Calculated properties

Xe (P63/mmc) / rVV10 / energy relative to the fcc structure -0.04 meV/atom
Kr (Im-3m) / r2SCAN+rVV10 / energy relative to the fcc structure 7.67 meV/atom
bcc Cu / RPA@r2SCAN / energy relative to the fcc structure 38.97 meV/atom